Within r2SCAN+U, MnPdPt₂O₆ in Cccm is found to have a phonon mean free path at 50% cumulative lattice thermal conductivity at 300 K (BTE, r2SCAN+U) of 87.4 nm and a four-phonon contribution to the total scattering rate of heat-carrying phonons at 300 K (BTE, r2SCAN+U) of 3.2 %.